First-principles data

* SrIrCoB2 in I-4m2, (100) surface, 7.5 Å film: PET-OMat-S (machine-learned potential) surface energy σ 1.80 J/m2
* Ag4Zn in C2/m, (100) surface, 9.5 Å film: AM05 surface energy σ 1.35 J/m2